Simulation summary

Compound	Symmetry	Case	Theory	Formation enthalpy [eV atom⁻¹]	observed
lanthanum niobium nitride (LaNbN2)	No. 166	-	r2SCAN meta-GGA	-1.36	-
Zr2CN	R-3m	-	r2SCAN meta-GGA	-1.53	-
Mo8BrF47	No. 107	-	HSE06+D3	-2.40	-
Ga4GeSb2Se	No. 82	-	r2SCAN+rVV10	-0.25	-
WGe63	P-43m	-	r2SCAN meta-GGA	0.05	-
nickel ruthenium oxide (NiRu11O48)	No. 1	-	r2SCAN+rVV10	-0.57	-
lanthanum chromium nitride (La3Cr2N6)	No. 139	-	r2SCAN+rVV10	-1.27	-
Ti-Co-Cu compound Ti6Co5Cu	No. 71	-	r2SCAN meta-GGA	-0.34	-
Sc16Ge15RuO56	No. 166	-	r2SCAN meta-GGA	-2.74	-
calcium lead oxide (CaPb23O24)	No. 38	-	HSE06+D3	-1.12	-
ordered Ge0.75Si0.25O2	No. 154	-	r2SCAN0	-2.12	-
nickel germanide (Ni3Ge)	No. 194	-	r2SCAN meta-GGA	-0.21	Ni3Ge (Pm-3m): formation enthalpy = -117 kJ/mol
Zr2CuSb3	P-4m2	-	r2SCAN meta-GGA	-0.53	-
lithium gadolinium telluride (LiGdTe2)	No. 156	-	r2SCAN meta-GGA	-1.50	-
samarium silver oxide (SmAgO2)	No. 166	-	HSE06 hybrid DFT	-2.27	-
Mg2Si5N8	No. 4	-	r2SCAN meta-GGA	-1.20	-
LaGaTe2	P21/m	-	HSE06+D3	-1.30	-
Ag4CdGe2S7	Cc	no spin	r2SCAN+rVV10	-0.36	-
SrSnS3	Pnma	-	r2SCAN+rVV10	-1.34	-
InAsS	P21/m	-	r2SCAN+rVV10	-0.46	-
Ag2K2GeS4	No. 70	-	r2SCAN meta-GGA	-0.80	-
tantalum oxide (Ta6O)	No. 12	-	r2SCAN meta-GGA	-0.62	-
CoBaSiO4	No. 173	-	HSEsol	-2.69	-
Zr4GaC3	P63/mmc	-	r2SCAN meta-GGA	-0.94	-